DFT results

1. Ni9AuBi2 (P4/mmm): GGA-PBEsol density of states within about 0.4 eV of the Fermi energy 1.210 states/eV per atom, degree of spin polarisation around E_F -13.81 %, maximum site-projected spin moment 0.341 Bohr magnetons
2. NaAlSi (P4/nmm, tetragonal), ε_biax = +2% in the (001) plane: PBEsol+D3(BJ) density of states within about 0.2 eV of the Fermi energy 0.142 states/eV per atom, strain-induced change in total energy 5.233 meV atom⁻¹, average in-plane stress (tensile positive) 2.158 GPa
3. Cu2ZnSi2 (C2/m, monoclinic): GGA-PBEsol formation energy from the elements 0.05 eV atom⁻¹
4. Ag2Sb2MnSe6 (C2, monoclinic), C2 atomic arrangement with 67% mixed pairs: r²SCAN+rVV10 net magnetization 0.37 Bohr magnetons per atom
5. MnNi5 (P-62m, hexagonal), ε_biax = -0.75% in the (0001) plane: r²SCAN net magnetization 1.15 Bohr magnetons per atom
6. TiCuFeAl (F-43m, cubic): r²SCAN cell volume per atom 12.7 Å3/atom
7. TiSn2S2Te2Se2 (C2/m, monoclinic): DFT-LDA (remark: doubtful) density of states within about 0.2 eV of the Fermi energy 0.301 states/eV per atom
8. ZrSnPtS6 (P-31c, trigonal): r²SCAN+rVV10 formation energy from the elements -0.91 eV atom⁻¹